r2SCAN on HSE06 geometries run on cubic diamond (C), aluminum–boron defect pair (AlC–BC), charge +1, spin 1/2, about Cs symmetry, nucleus: C with 4 C at 1.50 to 1.55 Å, 1.5 Å from the atom with the most spin (remark: probably depends on the cell's size; in a test radical the isotropic part was over 25% off the all-electron value) finished: A_iso(¹³C) = -5.78 MHz, dipolar part of the ¹³C hyperfine interaction, (A∥ − A_iso)/2 = 2.17 MHz
PBEsol on HSE06 geometries run on 4H-SiC, silicon–carbon defect pair (Si_C–C_i), 4H polytype, charge +1, spin 1/2, on the quasi-cubic site of C, about Cs symmetry, nucleus: C with 4 Si at 1.85 to 1.89 Å, 3.97 Å from the atom with the most spin, mean of 2 alike (remark: this charge is never the stable one) finished: A_iso(¹³C) = 9.57 MHz, dipolar part of the ¹³C hyperfine interaction, (A∥ − A_iso)/2 = 1.70 MHz, net unpaired spin inside the atomic Voronoi polyhedron = 0.016 electrons